Calculated properties

[TASK] Ga dangling bond (backed by two As and one O) with Ge in place of the Ga near the interface of Al2O3 on cation-terminated In0.5Ga0.5As(001), depth 0.3 Å in In0.5Ga0.5As from interface 2, between its lower cation-terminated (001) face and Al2O3 (remark: one site in one model; a metastable level in HSE06; the defect moves or rebonds away from this site; the same calculation in HSE06 missed its lab check): Et − Ev (-1/-2), In0.5Ga0.5As = 0.82 eV